Computed values

Calculations on Ca replacing Al next to a H interstitial in α-Al2O3 (charge +2, spin 1, about C1 symmetry, nucleus: O with 3 Al at 1.86 to 1.94 Å and 1 Ca at 2.15 Å, 2.15 Å from the atom with the most spin) with DD-PBE0 on HSE06 geometries yield a ¹⁷O isotropic hyperfine coupling constant of -35.5 MHz, an axial component of the ¹⁷O hyperfine tensor, (A∥ − A_iso)/2 of -33.0 MHz, a ¹⁷O quadrupolar coupling constant C_Q of -6.14 MHz and a ∫(ρ↑ − ρ↓) dV over the atom's Voronoi cell of 0.391 electrons.
With r2SCAN on HSE06 geometries, we obtain for In replacing Ga next to S replacing O in β-Ga2O3 in C2/m, No. 12 (charge +1, spin 1/2, on the O site with 3 Ga at a mean 1.91 Å and the Ga site with 6 O at a mean 2.00 Å, about C1 symmetry, nucleus: O with 3 Ga at 1.89 to 2.09 Å, 2.39 Å from the atom with the most spin) (remark: this charge is never the stable one; in a test radical the isotropic part was over 25% off the all-electron value) a ¹⁷O isotropic hyperfine coupling constant of -109 MHz and an axial component of the ¹⁷O hyperfine tensor, (A∥ − A_iso)/2 of -55.9 MHz.
With r2SCAN on HSE06 geometries, we obtain for Nb replacing Hf next to Sn replacing Hf in monoclinic HfO2 in P21/c, No. 14 (charge -2, spin 1/2, about C1 symmetry, nucleus: O with 1 Hf at 2.01 Å, 1 Nb at 2.02 Å and 1 Sn at 2.25 Å, 2.02 Å from the atom with the most spin) (remark: in a test radical the isotropic part was over 25% off the all-electron value) a ¹⁷O isotropic hyperfine coupling constant of 1.05 MHz and an axial component of the ¹⁷O hyperfine tensor, (A∥ − A_iso)/2 of -4.50 MHz.
With r2SCAN on HSE06 geometries, we obtain for Ga replacing Mg next to a vacant Mg site in MgO (charge 0, spin 1/2, about Cs symmetry, nucleus: O with 6 Mg at 2.08 to 2.14 Å, 2.93 Å from the atom with the most spin) (remark: HSE06, which gave the structure, may spread the hole too far; in a test radical the isotropic part was over 25% off the all-electron value) a ¹⁷O isotropic hyperfine coupling constant of -4.79 MHz and an axial component of the ¹⁷O hyperfine tensor, (A∥ − A_iso)/2 of -6.84 MHz.
With r2SCAN on HSE06 geometries, we obtain for Ti replacing Zr next to a vacant O site in baddeleyite (O2Zr) (charge -1, spin 1/2, on the O site with 3 Zr at a mean 2.09 Å, about C1 symmetry, nucleus: O with 2 Zr at 2.03 to 2.12 Å and 1 Ti at 2.04 Å, 2.04 Å from the atom with the most spin) (remark: in a test radical the isotropic part was over 25% off the all-electron value) a ¹⁷O isotropic hyperfine coupling constant of 5.64 MHz and an axial component of the ¹⁷O hyperfine tensor, (A∥ − A_iso)/2 of -0.94 MHz.
Calculations on As replacing Si next to Ga replacing Si in quartz (O2Si) in P3221, No. 154 (charge -1, spin 1/2, about C1 symmetry, nucleus: O with 1 Si at 1.62 Å and 1 As at 1.88 Å, 1.88 Å from the atom with the most spin) with PBEsol on HSE06 geometries (remark: this charge is never the stable one) yield a ¹⁷O isotropic hyperfine coupling constant of -85.8 MHz, an axial component of the ¹⁷O hyperfine tensor, (A∥ − A_iso)/2 of -40.4 MHz and a ∫(ρ↑ − ρ↓) dV over the atom's Voronoi cell of 0.241 electrons.
Calculations on Ga replacing Ge next to Si replacing Ge in rutile GeO2 in P42/mnm, No. 136 (charge +1, spin 1, about Cs symmetry, nucleus: O with 1 Si at 1.83 Å and 2 Ge at 1.92 Å, 4.86 Å from the atom with the most spin, mean of 2 alike) with r2SCAN on HSE06 geometries (remark: in a test radical the isotropic part was over 25% off the all-electron value) yield a ¹⁷O isotropic hyperfine coupling constant of -6.47 MHz and an axial component of the ¹⁷O hyperfine tensor, (A∥ − A_iso)/2 of -6.93 MHz.